- cubic rubidium zinc fluoride, +1.5% (111) biaxial strain: GGA-PBE static k value 10.4
- Mg2AsI (R3m): PBE+D3(BJ) (remark: doubtful) static k value 9.9
- MgZn₄O₅ (C2/m), -0.5% (001) biaxial strain: GGA-PBEsol static k value 21.8
- tetragonal hafnium dioxide: GGA-PBEsol static k value 53.9 [expt.: HfO2 (phase not stated): static permittivity = 25 (gate dielectric)]
- lanthanum lutetium oxide (LaLuO₃) (P3m1): GGA-PBEsol static k value 21.2 [expt.: LaLuO3 (perovskite, Pnma): static permittivity = 22 (single crystal)]
- willemite-II silicon nitride, -1.5% (110) biaxial strain: GGA-PBEsol static k value 9.6 [expt.: unstrained Si3N4 (phase not stated): static permittivity = 7 (298 K)]
- AlGaF₆ (R3̄), +1.5% (0001) biaxial strain: GGA-PBE static k value 5.8
- fluorite cadmium(II) fluoride: GGA-PBE static k value 9.1 [expt.: static permittivity = 8.33 (fluorite, 298 K)]
- GaAl₂PAs₂ (P3m1), +2% biaxial strain in (0001), no Poisson relaxation: GGA-PBEsol (remark: doubtful) static k value 13.0
- Al₂SeS (P6̄m2): PBE+D3(BJ) static k value 8.3
- GeSiO₄ (P4̄2₁m), uniaxial strain ∥ [001]: +0.5%: GGA-PBEsol static k value 12.4
- Ba2ZrSnO6 (Fm-3m), +3.6% shear strain between [001] and [110]: GGA-PBEsol static k value 29.1
- orthorhombic tridymite (silicon dioxide) (C222₁), +1.5% biaxial strain in (001), no Poisson relaxation: GGA-PBEsol static k value 3.9 [expt.: unstrained SiO2 (amorphous, fused silica): static permittivity = 4 (DC)]
- thallium tantalum selenide (Tl₃TaSe₄) (I4̄3m): GGA-PBEsol static k value 19.9
- KI (Fm-3m), -1.5% uniaxial strain along [110]: PBEsol+D3(BJ) static k value 4.9 [expt.: unstrained KI (cubic, Fm-3m): static permittivity = 4.94 (at 2 MHz)]
- Li6O2ClBr (P4/mmm), +1.2% uniaxial strain along [001]: GGA-PBE static k value 15.4
- ScGaAl₂N₄ (P4mm): GGA-PBE (remark: doubtful) static k value 53.2
- Cs2NaAlCl6 (Fm-3m): GGA-PBEsol static k value 7.4
- scheelite lutetium orthovanadate: GGA-PBEsol static k value 16.6
- zincblende aluminium phosphide: GGA-PBE static k value 10.3 [expt.: static permittivity = 9.8 (zincblende, 298 K)]
- YScSi₂O₇ (C2), +1.2% (001) biaxial strain: r2SCAN meta-GGA static k value 9.9
- rocksalt strontium telluride (Fm3̄m), uniaxial strain ∥ [001]: +2.4%: GGA-PBE static k value 12.5
- calcium lanthanum sulfide (CaLa₂S₄) (I4̄2d): r2SCAN meta-GGA static k value 21.1
- SrBaF4 (P4/mmm): GGA-PBE static k value 8.3